DFT results

* TiSe2 [R-3m]: r2SCAN heat of formation -1.28 eV atom⁻¹
* ordered Sc0.5Ga0.5N [Pmc21]: r2SCAN+rVV10 heat of formation -1.27 eV atom⁻¹
* PdSeO3 [P21/m]: r2SCAN+rVV10 heat of formation -0.70 eV atom⁻¹
* BPH4 [Amm2]: r2SCAN+rVV10 heat of formation -0.17 eV atom⁻¹
* KPt2B2 [I4/mmm]: PBEsol heat of formation -0.03 eV atom⁻¹
* TlSe-type In0.5Ga0.5Te: r2SCAN heat of formation -0.36 eV atom⁻¹
* Ruddlesden–Popper Cs2SnI4: r2SCAN+rVV10 heat of formation -1.25 eV atom⁻¹
* ZrO(SO4) [I-4m2]: PBEsol heat of formation -2.25 eV atom⁻¹